Calculated properties

Ca1 Co1 O1 S1 (P63mc, No. 186) by r²SCAN and HSE06 => elastic constant (C11) 140 GPa, elastic constant (C12) 59.3 GPa, elastic constant (C13) 54.4 GPa, elastic constant (C33) 100 GPa, elastic constant (C44) 38.9 GPa
Hf2ZrNi4Sb4 (I-42m) by r2SCAN meta-GGA => elastic constant (C11) 225 GPa, elastic constant (C12) 71.6 GPa, elastic constant (C13) 69.4 GPa, elastic constant (C33) 217 GPa, elastic constant (C44) 66.2 GPa, elastic constant (C66) 70.9 GPa
Ag4 Ge2 Hg1 S7 (Cc, No. 9) by r2SCAN meta-GGA => elastic constant (C11) 79.6 GPa, elastic constant (C12) 40.5 GPa, elastic constant (C13) 48.3 GPa, elastic constant (C22) 61.8 GPa, elastic constant (C23) 39.8 GPa, elastic constant (C33) 76.3 GPa
Mg2 O4 Ru1 (P4122, No. 91) by r²SCAN and PBEsol+U => elastic constant (C11) 275 GPa, elastic constant (C12) 94.5 GPa, elastic constant (C13) 131 GPa, elastic constant (C33) 214 GPa, elastic constant (C44) 81.6 GPa, elastic constant (C66) 50.0 GPa
NaB(OH)4 (P212121) by r2SCAN meta-GGA => elastic constant (C11) 48.2 GPa, elastic constant (C12) 24.0 GPa, elastic constant (C13) 26.0 GPa, elastic constant (C22) 57.5 GPa, elastic constant (C23) 30.6 GPa, elastic constant (C33) 91.6 GPa
Mg1 S4 Ta2 (Imm2, No. 44) by r2SCAN meta-GGA => elastic constant (C11) 216 GPa, elastic constant (C12) 42.6 GPa, elastic constant (C13) 53.8 GPa, elastic constant (C22) 184 GPa, elastic constant (C23) 43.9 GPa, elastic constant (C33) 214 GPa
barium dodecahydro-closo-dodecaborate (BaB12H12) (P31c, No. 159) by r2SCAN meta-GGA => elastic constant (C11) 29.7 GPa, elastic constant (C12) 13.8 GPa, elastic constant (C13) 11.2 GPa, elastic constant (C33) 33.6 GPa, elastic constant (C44) 9.1 GPa, elastic constant (C15) -0.5 GPa
Bi1 Ni2 O6 Sc1 (R3, No. 146) by r²SCAN+U and HSE06 => elastic constant (C15) 0.0 GPa